Calculated properties

compound, space group, system, method, remark, effective mass of electrons [mₑ]
MnZrO3, R3c, under biaxial strain of -1% in the (0001) plane, GGA-PBE, doubtful, 1.88
InBN2, P3m1, -, GGA-PBE, -, 0.18
Ca2ScTaO6, Pmm2, -, GGA-PBE, doubtful, 0.93
ZrSSe, -, "sheet, on the lattice of SnSSe", GGA-PBEsol, -, 0.43